## glassy InGaZnO4, Zn atom (neighbours O at 1.96, 2.01, 2.04 and 2.21 Å; H at 1.66 Å; nearest metal Ga at 2.91 Å; 1.66 Å from the defect) at interstitial H (charge 0; as H on metal; nearest metals Zn at 1.7 Å, Ga at 2.4 Å, In at 2.7 Å, Zn at 2.8 Å and Ga at 2.9 Å)
LAK on r2SCAN geometries results
remark: a learned potential made the glass; the structure isn't a minimum in HSE06; this form is never the stable one in HSE06
atomic s spin population ρ_s in the PAW sphere: 0.003 electrons
n_p↑ − n_p↓ within the atomic PAW sphere: 0.013 electrons
d-projected spin population within the atomic PAW sphere: 0.088 electrons